Task: estimate the GW (G₀W₀@PBE) result for InAlPAs in Pmm2.
Answer: calculated lowest direct band-gap energy E<sub>dir</sub> 1.748 eV

Q: What does PBE0@PBE give for InB<sub>3</sub>N<sub>4</sub> in Imm2, No. 44 (at 3 GPa)?
A: The calculated lowest direct band-gap energy E<sub>dir</sub> is 3.081 eV.